Calculated properties

CaGaHfLaO6 (space group Pc) by HSE06 => calculated smallest direct band-gap energy Eg,dir 6.53 eV
K2Ba4SbAsO2 (space group Cmcm) by r2SCAN+rVV10 => calculated smallest direct band-gap energy Eg,dir 0.73 eV
ordered MgTe0.5Se0.5 (space group I-42d) by HSE06 => calculated smallest direct band-gap energy Eg,dir 3.22 eV
Dy2O2Se (space group P-3m1) by r²SCAN (remark: 4f levels left out) => calculated smallest direct band-gap energy Eg,dir 2.82 eV